Computed values

When the band of the Si-O stretch of OH bonded to Si (mixed with the bend of OH bonded to Si; motion of the slab's own bonds; one mode per cell) at the reacting site before the step Hf-O-H* + Hf(NMe2)4 → Hf-O-Hf(NMe2)3* + HNMe2 (earlier: HfCl4 binds at O-H and loses Cl as HCl, then H2O replaces the grafted group's Cl with OH, releasing HCl (three times)) on SiO2(101) (α-cristobalite, 4.9 single silanols/nm²) (1.6 nm² cell) is calculated with r²SCAN+rVV10, the average bond length for the stretching mode is 1.614 Å, the axial component of the bond's Cartesian interatomic force constant is 28.0 eV/Å² and the fraction of the band's vibrational character from the assigned motion is 48 %.